Calculated properties

| Compound | System | Method | Remark | Highest harmonic wavenumber of H [cm^-1] | H Bader charge [e] |
|---|---|---|---|---|---|
| V_O filled by one H in amorphous InGaZnO4 (cooling rate = 270 K/ps) | q = -1, d(H–Ga) = 1.70 Å, d(H–Zn) = 1.76 Å, d_min(H···O) = 2.59 Å | DFT-r2SCAN | a learned potential made the glass; this method's wavenumbers just missed their lab check | 1423 | -0.46 |
| hydrogen-occupied oxygen vacancy (one H) in a-In-Ga-Zn-O, metal atomic ratio In:Ga:Zn = 10:1:1 | two H–In bonds (1.87 Å, 2.00 Å), first O neighbour of H at 2.88 Å, defect in the +1 charge state | DFT-r2SCAN | a learned potential made the glass; this method's wavenumbers just missed their lab check | 1395 | -0.43 |
| hydrogen-occupied oxygen vacancy (one H) in a-In-Ga-Zn-O, metal atomic ratio In:Ga:Zn = 5:1:6 | q = -1, d(H–Zn) = 1.64 Å, d(H–In) = 2.24 Å, d_min(H···O) = 2.61 Å | DFT-r2SCAN | a learned potential made the glass; this method's wavenumbers just missed their lab check | 1438 | -0.47 |
| H-occupied O vacancy in amorphous Ga-Zn oxide with Ga:Zn = 5:1 | +1 charge state, H–Ga bond length 1.56 Å, shortest H···O distance 2.53 Å | DFT-r2SCAN | a learned potential made the glass; this method's wavenumbers just missed their lab check | 1914 | -0.42 |
| hydrogen-occupied oxygen vacancy (one H) in a-In-Ga-Zn-O, metal atomic ratio In:Ga:Zn = 3:2:1 | two H–In bonds (1.86 Å, 2.27 Å), first O neighbour of H at 2.73 Å, defect in the +1 charge state | DFT-r2SCAN | a learned potential made the glass; this method's wavenumbers just missed their lab check | 1344 | -0.48 |
| interstitial H in amorphous In-Ga oxide (In:Ga = 1:1) | charge -1, with H bonded to Ga at 1.55 Å, Ga at 1.73 Å, and 2.28 Å from the nearest O | DFT-r2SCAN | a learned potential made the glass; this method's wavenumbers just missed their lab check | 2140 | -0.44 |
| hydrogen-occupied oxygen vacancy (one H) in a-In-Ga-Zn-O, metal atomic ratio In:Ga:Zn = 2:1:3 | total charge +1, r(H–Zn) = 1.77 Å, r(H–In) = 1.95 and 2.29 Å, r_min(H···O) = 2.77 Å | DFT-r2SCAN | a learned potential made the glass; this method's wavenumbers just missed their lab check | 1216 | -0.48 |
| interstitial hydrogen in amorphous indium zinc oxide (In:Zn = 2:1) | two H–In bonds (1.91 Å, 2.09 Å), first O neighbour of H at 2.55 Å, defect in the -1 charge state | DFT-r2SCAN | a learned potential made the glass; this method's wavenumbers just missed their lab check | 1205 | -0.45 |
| H-occupied O vacancy in amorphous In-Ga oxide with In:Ga = 3:1 | q = +1, d(H–Ga) = 1.69 Å, d(H–In) = 1.99 Å, d_min(H···O) = 2.73 Å | DFT-r2SCAN | a learned potential made the glass; this method's wavenumbers just missed their lab check | 1540 | -0.48 |
| hydrogen-occupied oxygen vacancy (one H) in a-In-Ga-Zn-O, metal atomic ratio In:Ga:Zn = 1:1:2 | -1 charge state, H coordinated by three Zn (1.67, 1.87, 2.01 Å) and 2.46 Å from the closest O | DFT-r2SCAN | a learned potential made the glass; this method's wavenumbers just missed their lab check | 1426 | -0.46 |
| interstitial H in amorphous In-Ga-Zn oxide (In:Ga:Zn = 3:1:1) | charge -1, with H bonded to In at 1.73 Å, and 2.46 Å from the nearest O | DFT-r2SCAN | a learned potential made the glass; this method's wavenumbers just missed their lab check | 1791 | -0.38 |
| interstitial hydrogen in amorphous indium gallium oxide (In:Ga = 1:5) | q = -1, d(H–Ga) = 1.74 Å, d(H–In) = 1.95 Å, d_min(H···O) = 2.43 Å | DFT-r2SCAN | a learned potential made the glass; this method's wavenumbers just missed their lab check | 1276 | -0.46 |